Crystal; Symmetry; Case; Functional; Computed electronic band gap [eV]
TlZnCsF₄; #107; ε_[001] = +2%, uniaxial; HISS+SOC; 5.74